DFT results

Compound & Space group & Case & Functional & Result & experiment \\
\hline
γ-InSe & R3m & -2% uniaxial strain along [0001] & PBE+D3(BJ) & unit-cell parameter a 4.053 Å; lattice parameter c 24.42 Å; D_calc 5.559 g/cc; nearest-neighbor distance averaged over all atoms 2.662 Å; distance from selenium to the closest atom in its first coordination shell 2.661 Å; distance from selenium to the furthest atom in its first coordination sphere 2.662 Å & unstrained InSe (rhombohedral, R3m): density = 5.59 g/cm³; unstrained InSe (γ, R3m): a = 4.001 Å (single crystal) \\
tetragonal GaAgS2 & - & external pressure of 2 GPa & PBEsol & unit-cell parameter a 5.611 Å; lattice parameter c 10.38 Å; D_calc 4.914 g/cc; nearest-neighbor distance averaged over all atoms 2.323 Å; distance from silver to the closest atom in its first coordination shell 2.477 Å; distance from silver to the furthest atom in its first coordination sphere 2.477 Å & GaAgS2 (chalcopyrite, I-42d) at ambient pressure: a = 5.753, c = 10.28 Å, density = 4.72 g/cm³ (X-ray) \\
CrMoW3N5 & No. 156 & uniaxial strain ∥ [0001]: -0.5% & PBEsol & unit-cell parameter a 2.827 Å; lattice parameter c 13.95 Å; D_calc 13.23 g/cc; nearest-neighbor distance averaged over all atoms 2.131 Å; distance from tungsten to the closest atom in its first coordination shell 2.129 Å; distance from tungsten to the furthest atom in its first coordination sphere 2.195 Å & - \\
Nb2Pd3Se8 & No. 55 & - & r²SCAN & unit-cell parameter a 11.00 Å; cell length b 15.38 Å; lattice parameter c 3.593 Å; D_calc 6.210 g/cc; nearest-neighbor distance averaged over all atoms 2.479 Å; distance from selenium to the closest atom in its first coordination shell 2.444 Å & - \\
CdLi2SiO4 & No. 12 & -2.4% biaxial strain parallel to (001) & PBEsol & unit-cell parameter a 9.440 Å; cell length b 2.759 Å; lattice parameter c 5.760 Å; D_calc 4.857 g/cc; nearest-neighbor distance averaged over all atoms 1.889 Å; distance from silicon to the closest atom in its first coordination shell 1.774 Å & - \\
ordered W0.5Mo0.5S0.5Se1.5 & No. 156 & - & PBE+D3(BJ) & unit-cell parameter a 3.247 Å; lattice parameter c 12.58 Å; D_calc 7.934 g/cc; nearest-neighbor distance averaged over all atoms 2.491 Å; distance from sulfur to the closest atom in its first coordination shell 2.412 Å; distance from sulfur to the furthest atom in its first coordination sphere 2.412 Å & - \\
Cd2Hf3Ca3C2 & No. 115 & - & r²SCAN & unit-cell parameter a 4.673 Å; lattice parameter c 9.705 Å; D_calc 7.087 g/cc; nearest-neighbor distance averaged over all atoms 2.511 Å; distance from carbon to the closest atom in its first coordination shell 2.180 Å; distance from carbon to the furthest atom in its first coordination sphere 2.673 Å & - \\
WTi3Si2Ge2 & Pm & - & r²SCAN & unit-cell parameter a 4.930 Å; cell length b 3.055 Å; lattice parameter c 8.160 Å; D_calc 7.145 g/cc; nearest-neighbor distance averaged over all atoms 2.634 Å; β (conventional cell) 90.34 ° & - \\
Al2FeLa3O9 & No. 123 & uniaxial strain ∥ [001]: -1% & PBEsol & unit-cell parameter a 3.795 Å; lattice parameter c 11.30 Å; D_calc 6.841 g/cc; nearest-neighbor distance averaged over all atoms 2.041 Å; distance from iron to the closest atom in its first coordination shell 1.898 Å; distance from iron to the furthest atom in its first coordination sphere 1.919 Å & - \\
Ce4AuPdCu2 & Pmmm & - & PBE & unit-cell parameter a 4.124 Å; cell length b 6.450 Å; lattice parameter c 6.485 Å; D_calc 9.539 g/cc; nearest-neighbor distance averaged over all atoms 2.981 Å; distance from palladium to the closest atom in its first coordination shell 3.122 Å & - \\
Na5PF2 & No. 123 & external pressure of 3 GPa & r2SCAN+D3(BJ) & unit-cell parameter a 4.410 Å; lattice parameter c 7.132 Å; D_calc 2.202 g/cc; nearest-neighbor distance averaged over all atoms 2.303 Å; distance from sodium to the closest atom in its first coordination shell 2.204 Å; distance from sodium to the furthest atom in its first coordination sphere 2.239 Å & - \\
ordered Al0.5Ga0.5As0.5P0.5 & No. 25 & -1.2% biaxial strain parallel to (010) & r²SCAN & unit-cell parameter a 3.888 Å; cell length b 3.963 Å; lattice parameter c 11.00 Å; D_calc 3.968 g/cc; nearest-neighbor distance averaged over all atoms 2.385 Å; distance from arsenic to the closest atom in its first coordination shell 2.420 Å & - \\
ordered Zr0.5Ti4.5Ge3 & No. 38 & - & r²SCAN & unit-cell parameter a 5.230 Å; cell length b 13.35 Å; lattice parameter c 7.518 Å; D_calc 6.063 g/cc; nearest-neighbor distance averaged over all atoms 2.598 Å; distance from germanium to the closest atom in its first coordination shell 2.572 Å & - \\
Cd2Zn3O5 & Immm & at 4 GPa & PBE & unit-cell parameter a 3.104 Å; cell length b 4.194 Å; lattice parameter c 18.18 Å; D_calc 7.030 g/cc; nearest-neighbor distance averaged over all atoms 2.074 Å; average of the 8 shortest interatomic distances from the Cd site 2.543 Å & - \\
ordered Zr0.5Ti0.5O2 & No. 12 & +0.75% biaxial strain parallel to (010) & PBEsol & unit-cell parameter a 12.80 Å; cell length b 3.842 Å; lattice parameter c 6.815 Å; D_calc 4.210 g/cc; nearest-neighbor distance averaged over all atoms 1.909 Å; distance from oxygen to the closest atom in its first coordination shell 1.756 Å & unstrained Zr0.5Ti0.5O2 (orthorhombic, Pbcn): density = 5.15 g/cm³ (theoretical density from unit cell) \\
AlBN2 & No. 164 & - & PBE+D3(BJ) & unit-cell parameter a 2.868 Å; lattice parameter c 13.74 Å; D_calc 2.232 g/cc; nearest-neighbor distance averaged over all atoms 1.656 Å; distance from aluminum to the closest atom in its first coordination shell 1.656 Å; distance from aluminum to the furthest atom in its first coordination sphere 1.656 Å & - \\
Ti3Ba4O10 & No. 64 & - & r²SCAN & unit-cell parameter a 5.675 Å; cell length b 5.680 Å; lattice parameter c 29.30 Å; D_calc 5.999 g/cc; nearest-neighbor distance averaged over all atoms 2.145 Å; distance from barium to the closest atom in its first coordination shell 2.738 Å & - \\
TaBaTe3 & No. 194 & external pressure of 4.5 GPa & PBEsol & unit-cell parameter a 7.432 Å; lattice parameter c 5.945 Å; D_calc 8.187 g/cc; nearest-neighbor distance averaged over all atoms 2.924 Å; distance from barium to the closest atom in its first coordination shell 3.560 Å; distance from barium to the furthest atom in its first coordination sphere 3.721 Å & - \\
InSc2YN4 & No. 25 & +1.6% biaxial strain parallel to (001) & PBE & unit-cell parameter a 3.349 Å; cell length b 4.741 Å; lattice parameter c 6.528 Å; D_calc 5.602 g/cc; nearest-neighbor distance averaged over all atoms 2.296 Å; distance from indium to the closest atom in its first coordination shell 2.366 Å & - \\
FeCr3Mg2O8 & No. 12 & - & PBE+U & unit-cell parameter a 10.36 Å; cell length b 6.017 Å; lattice parameter c 6.005 Å; β (conventional cell) 125.3 ° & - \\
Zr4CN3 & Cmmm & -0.75% biaxial strain in the (001) plane & PBE & unit-cell parameter a 6.496 Å; cell length b 9.179 Å; lattice parameter c 3.288 Å; D_calc 7.097 g/cc; nearest-neighbor distance averaged over all atoms 2.291 Å; distance from nitrogen to the closest atom in its first coordination shell 2.295 Å & - \\
Zn4S3Se & P3m1 & +0.5% biaxial strain in the (11-20) plane & PBEsol & unit-cell parameter a 3.846 Å; lattice parameter c 12.63 Å; D_calc 4.502 g/cc; nearest-neighbor distance averaged over all atoms 2.340 Å; distance from sulfur to the closest atom in its first coordination shell 2.323 Å; distance from sulfur to the furthest atom in its first coordination sphere 2.345 Å & - \\
MoSeTe & No. 187 & -1% biaxial strain parallel to (0001) & rev-vdW-DF2 & unit-cell parameter a 3.382 Å; lattice parameter c 13.61 Å; D_calc 7.456 g/cc; nearest-neighbor distance averaged over all atoms 2.632 Å; distance from molybdenum to the closest atom in its first coordination shell 2.557 Å; distance from molybdenum to the furthest atom in its first coordination sphere 2.707 Å & - \\
Cu6TeSe5 & P3m1 & +2% biaxial strain in the (0001) plane & PBE & unit-cell parameter a 4.122 Å; lattice parameter c 17.74 Å; D_calc 5.751 g/cc; nearest-neighbor distance averaged over all atoms 2.440 Å; distance from copper to the closest atom in its first coordination shell 2.391 Å; distance from copper to the furthest atom in its first coordination sphere 2.548 Å & - \\
ordered In0.5Al0.5N & No. 156 & -1% biaxial strain parallel to (0001) & PBE & unit-cell parameter a 3.303 Å; lattice parameter c 5.537 Å; D_calc 5.389 g/cc; nearest-neighbor distance averaged over all atoms 1.962 Å; distance from nitrogen to the closest atom in its first coordination shell 1.876 Å; distance from nitrogen to the furthest atom in its first coordination sphere 2.201 Å & - \\
Au5Ga & R32 & -1% biaxial strain in the (11-20) plane & PBEsol & unit-cell parameter a 4.980 Å; lattice parameter c 13.88 Å; D_calc 17.38 g/cc; nearest-neighbor distance averaged over all atoms 2.828 Å; distance from gallium to the closest atom in its first coordination shell 2.817 Å; distance from gallium to the furthest atom in its first coordination sphere 2.936 Å & - \\
Co11TiDy & No. 44 & - & PBE & unit-cell parameter a 4.668 Å; cell length b 8.333 Å; lattice parameter c 8.312 Å & - \\
Ti2WHfO8 & No. 6 & +0.5% biaxial strain parallel to (001) & PBEsol & unit-cell parameter a 4.744 Å; cell length b 3.008 Å; lattice parameter c 9.372 Å; D_calc 7.277 g/cc; nearest-neighbor distance averaged over all atoms 1.967 Å; distance from titanium to the closest atom in its first coordination shell 1.922 Å & - \\
Al3ScO6 & No. 146 & uniaxial strain ∥ [0001]: +3.6% & PBEsol & unit-cell parameter a 4.885 Å; lattice parameter c 13.70 Å; D_calc 3.905 g/cc; nearest-neighbor distance averaged over all atoms 1.894 Å; distance from aluminum to the closest atom in its first coordination shell 1.869 Å; distance from aluminum to the furthest atom in its first coordination sphere 2.041 Å & - \\
SnMoS2Se2 & P3m1 & -0.8% biaxial strain in the (0001) plane & PBE+D3(BJ) & unit-cell parameter a 3.405 Å & - \\
ordered Sn0.5Ge0.5Se0.5Te0.25S0.25 & No. 6 & - & rVV10 & unit-cell parameter a 4.766 Å; cell length b 4.098 Å; lattice parameter c 11.36 Å; D_calc 5.240 g/cc; nearest-neighbor distance averaged over all atoms 2.689 Å; β (conventional cell) 90.17 ° & - \\
NiPtCo & No. 44 & +2% biaxial strain parallel to (001) & PBE & unit-cell parameter a 2.706 Å; cell length b 3.703 Å; lattice parameter c 7.754 Å; D_calc 13.37 g/cc; nearest-neighbor distance averaged over all atoms 2.565 Å; distance from platinum to the closest atom in its first coordination shell 2.561 Å & - \\